First-principles data

| crystal | symmetry | case | theory | remark | result |
|---|---|---|---|---|---|
| SrCa2Pd2 | P4/mbm | (100) surface, 3.9 Å film | HSE06 | doubtful | DOS within ~0.2 eV of EF 0.291 states/eV per atom |
| Ca2MgCu4 | #140 | (101) surface, d_slab = 15.0 Å | WC | - | DOS within ~0.2 eV of EF 0.456 states/eV per atom |
| HfTiInN | #164 | - | r2SCAN | - | DOS within ~0.2 eV of EF 0.412 states/eV per atom |
| Sc5Ir4Pd | #123 | (110) surface, d_slab = 8.9 Å | BEEF-vdW | doubtful | DOS within ~0.2 eV of EF 0.626 states/eV per atom |
| Pt5Ni4 | - | (001) film, ~8 Å slab cut parallel to {210} of the cubic parent structure, with Ir occupying the outermost Ni sites | r2SCAN | - | DOS within ~0.2 eV of EF 1.034 states/eV per atom; spin polarization ratio near the Fermi energy -27.53 %; largest on-site spin moment 0.909 μ_B |
| Zr4TiIn5 | P4/mmm | (110) surface, 6.5 Å film | HSE06 | - | DOS within ~0.2 eV of EF 0.837 states/eV per atom |
| SnSbTe3 | #11 | sheet, 1 ML | LDA | - | DOS within ~0.2 eV of EF 0.480 states/eV per atom |
| LaScNi2Si2 | #164 | (11-20) surface, d_slab = 8.2 Å | EV93 | - | DOS within ~0.2 eV of EF 0.618 states/eV per atom |